Calculated properties

Calculations on RbMgInCl6 (space group P312) with r2SCAN yield a calculated direct gap E_g,dir of 4.529 eV. Calculations on Na2MgZrSe4 (space group P2/m) with WC (remark: doubtful) yield an electron band mass of 0.45 m0.